formula, case, theory, remark, result
amorphous HfO2 with 6.7 OH per nm², "reaction O-H* + Hf(MeCp)2Me2 → O-Hf(MeCp)2Me* + CH4 (Hf(MeCp)2Me2 = dimethylbis(methylcyclopentadienyl)hafnium) at a full inhibitor layer of acetylacetone (enol) (bound by Hacac + OH* → C5H7O2* + H2O; 3.3 per nm²), less one molecule per cell,, 1.19 nm² cell", optB88-vdW//r²SCAN+rVV10, "not checked against measurements; a surface atom is drawn up, over an unknown barrier; an unconfirmed saddle; one patch of a glass that a learned potential made", "ETS − E(separated reactants) 0.72 eV; activation barrier from the adsorbed state 1.67 eV; ETS(inhibited) − ETS(uninhibited), each at its best site 1.31 eV"
bare Cu(111) slab, "reaction AlEt3 → AlEt2* + Et* (AlEt3 = triethylaluminium) at a full inhibitor layer of aniline (bound by aniline → C6H6N* + ½ H2; 5.4 per nm²), less one molecule per cell,, 1.48 nm² supercell", rev-vdW-DF2//r²SCAN+rVV10, "not checked against measurements; from a constrained structure, not a true saddle", "ETS − E(separated reactants) 2.78 eV; activation barrier from the adsorbed state 3.41 eV; ETS(inhibited) − ETS(uninhibited), each at its best site 3.64 eV"
a-Al₂O₃ (7.2 OH/nm²), "reaction O-H* + MoCl5 → O-MoCl4* + HCl at a full inhibitor layer of phenylphosphonic acid (bound by PhPO3H2 + OH* → PC6H6O3* + H2O; 3.6 per nm²), 1.11 nm² supercell", optB88-vdW//r²SCAN+rVV10, not checked against measurements; a higher saddle may lie on the way; one patch of a glass that a learned potential made; the slab has a lower form, "ETS − E(separated reactants) 2.70 eV; activation barrier from the adsorbed state 3.74 eV; ETS(inhibited) − ETS(uninhibited), each at its best site 3.93 eV"
pristine TiN(100), "reaction Mo(CO)6 → Mo(CO)5* + CO* at a full inhibitor layer of hexanethiol (bound by HexSH → C6H13S* + ½ H2; 5.6 per nm²), 1.78 nm² supercell", optB88-vdW//r²SCAN+rVV10, "not checked against measurements; from a constrained structure, not a true saddle; its electronic state is in doubt", "ETS − E(separated reactants) 8.23 eV; activation barrier from the adsorbed state 8.66 eV; ETS(inhibited) − ETS(uninhibited), each at its best site 9.05 eV"
amorphous RuO₂ film on Ru(0001) bearing 3.8 OH/nm² (model of the native oxide on Ru), "reaction Ti(NMe2)4 → Ti(NMe2)3* + NMe2* (Ti(NMe2)4 = tetrakis(dimethylamido)titanium), 1.57 nm² supercell", rev-vdW-DF2//r²SCAN+rVV10, r2SCAN+rVV10 missed its lab check on barriers; its electronic state is in doubt; one patch of a glass that a learned potential made; other bonds change too, ETS − E(separated reactants) -1.09 eV
bare W(110), "reaction [C3H2N2]H* + HfCl4 → [C3H2N2]HfCl3* + HCl at a full inhibitor layer of imidazole (bound by imidazole → C3H3N2* + ½ H2; 6.1 per nm²), 1.48 nm² cell", r²SCAN+rVV10, not checked against measurements, "ETS − E(separated reactants) 0.84 eV; activation barrier from the adsorbed state 1.99 eV; ΔEr for forming the adsorbed products from the non-interacting reactants 0.63 eV; ΔE, separated reactants → separated products 0.95 eV"
amorphous InGaZnO4 with 6.9 OH per nm², "reaction O-H* + Ru(tmm)(CO)3 → O-Ru(CO)3(tmm·H)* (Ru(tmm)(CO)3 = tricarbonyl(trimethylenemethane)ruthenium) at a full inhibitor layer of aniline (bound by aniline + OH* → C6H6N* + H2O; 4.3 per nm²), less one molecule per cell,, 1.16 nm² cell", HSE06-D3(BJ)//r²SCAN+rVV10, not checked against measurements; one patch of a glass that a learned potential made; the slab has a lower form, "ETS − E(separated reactants) 1.60 eV; activation barrier from the adsorbed state 2.31 eV; ETS(inhibited) − ETS(uninhibited), each at its best site 1.25 eV"
"amorphous MoO₃ slab with a surface OH density of 4.1 per nm², modeling the native oxide on molybdenum", "reaction [C4H12NSi]* + Ru(tmm)(CO)3 → [C4H12NSi]Ru(tmm)(CO)2* + CO (Ru(tmm)(CO)3 = tricarbonyl(trimethylenemethane)ruthenium) at a full inhibitor layer of bis(dimethylamino)dimethylsilane (bound by SiMe2(NMe2)2 + H* → SiC4H12N* + C2H7N; 2.0 per nm²), 1.46 nm² supercell", r²SCAN+rVV10, not checked against measurements; an unconfirmed saddle; one patch of a glass that a learned potential made, ETS − E(separated reactants) 1.25 eV; activation barrier from the adsorbed state 1.81 eV
bare Ru(0001) slab, "reaction Ru(EtCp)2 → C14H17Ru* + H* (by C-H scission; Ru(EtCp)2 = bis(ethylcyclopentadienyl)ruthenium) at a full inhibitor layer of (tert-butyl)(dimethylamino)dimethylsilane (bound by SiMe2(tBu)(NMe2) → SiC8H20N* + ½ H2; 1.9 per nm²), less one molecule per cell,, 1.57 nm² supercell", r²SCAN+rVV10, "not checked against measurements; an unconfirmed saddle; the inhibitors move aside, over an unknown barrier", "ETS − E(separated reactants) -1.42 eV; activation barrier from the adsorbed state 0.35 eV; ETS(inhibited) − ETS(uninhibited), each at its best site 0.87 eV"
"Co native oxide surface model: wurtzite CoO(0001), 5.7 OH/nm², all bridging", "reaction Ru(tmm)(CO)3 → Ru(tmm)(CO)2* + CO (Ru(tmm)(CO)3 = tricarbonyl(trimethylenemethane)ruthenium) at a full inhibitor layer of butylphosphonic acid (bound by BuPO3H2 → PC4H10O3* + H*; 2.8 per nm²), 1.40 nm² supercell", HSE06-D3(BJ)//r²SCAN+rVV10, not checked against measurements, "ETS − E(separated reactants) 1.79 eV; activation barrier from the adsorbed state 2.42 eV; ETS(inhibited) − ETS(uninhibited), each at its best site 0.61 eV"
"methylated amorphous SiO2 (a model of SiOCH), with 2.8 Si-CH3 and 1.4 OH per nm²", "reaction O-[C3H9Si]* + AlHMe2 → O-AlHMe* + [C3H9Si]Me (AlHMe2 = hydridodimethylaluminium) at a full inhibitor layer of (dimethylamino)trimethylsilane (bound by SiMe3(NMe2) + H* → SiC3H9* + C2H7N; 0.7 per nm²), 1.45 nm² cell", ωB97M-V//r²SCAN+rVV10, not checked against measurements; one patch of a glass that a learned potential made; the slab may have a lower form, "ETS − E(separated reactants) 0.45 eV; activation barrier from the adsorbed state 1.37 eV; ΔEr for forming the adsorbed products from the non-interacting reactants -0.78 eV; ΔE, separated reactants → separated products -0.34 eV"
molybdenum (110) surface with an ordered (2×1) oxygen adlayer in three-fold hollows at half-monolayer coverage, "reaction Hf(NMe2)4 → C8H23HfN4* + H* (by C-H scission, on the surface's metal atoms; Hf(NMe2)4 = tetrakis(dimethylamido)hafnium) at a full inhibitor layer of butanethiol (bound by BuSH → C4H9S* + ½ H2; 5.0 per nm²), less one molecule per cell,, 1.82 nm² supercell", rev-vdW-DF2//r²SCAN+rVV10, "not checked against measurements; an unconfirmed saddle; the inhibitors move aside, over an unknown barrier; the reference layer relaxed to a lower form", "ETS − E(separated reactants) 1.03 eV; activation barrier from the adsorbed state 1.64 eV; ETS(inhibited) − ETS(uninhibited), each at its best site 3.06 eV"
bare Pt(111) slab, "reaction [C5H4N]* + Ru(tmm)(CO)3 → [C5H4N]Ru(tmm)(CO)2* + CO (Ru(tmm)(CO)3 = tricarbonyl(trimethylenemethane)ruthenium) at a full inhibitor layer of pyridine (bound by pyridine → C5H4N* + ½ H2; 4.2 per nm²), less one molecule per cell,, 1.67 nm² supercell", r²SCAN+rVV10, "not checked against measurements; from a constrained structure, not a true saddle", ETS − E(separated reactants) 3.05 eV; activation barrier from the adsorbed state 3.66 eV
"Si₀.₅Ge₀.₅(100) surface in which each Si–Ge dimer has OH on Si and H on Ge, with the OH alternating between the two sides of the row", "reaction MoO2Cl2 → MoOCl2(H)* + O* (in which the surface's Si-Ge bond parts, with what it took from the surface in brackets, with further changes of bonds), 1.22 nm² supercell", optB88-vdW//r²SCAN+rVV10, r2SCAN+rVV10 missed its lab check on barriers; one random arrangement of the alloy, ETS − E(separated reactants) -0.11 eV
clean (111) face of CoSi₂ exposing a Si-Co-Si triple layer, "reaction [C4H9S]* + MoCl5 → Cl* + [C4H9S]MoCl4 at a full inhibitor layer of butanethiol (bound by BuSH → C4H9S* + H*; 3.6 per nm²), 1.10 nm² supercell", optB88-vdW//r²SCAN+rVV10, not checked against measurements, ETS − E(separated reactants) 0.10 eV
hydroxylated (0001) surface of hexagonal La₂O₃ with 10.0 OH groups per nm², "reaction HfCl4 → HfCl3* + Cl* at a full inhibitor layer of butanethiol (bound by BuSH + OH* → C4H9S* + H2O; 5.8 per nm²), 1.20 nm² supercell", optB88-vdW//r²SCAN+rVV10, "not checked against measurements; an unconfirmed saddle; the inhibitors move aside, over an unknown barrier; the slab has a lower form; the surface has many forms, and lower ones may exist", "ETS − E(separated reactants) 1.98 eV; activation barrier from the adsorbed state 2.46 eV; ETS(inhibited) − ETS(uninhibited), each at its best site 4.89 eV"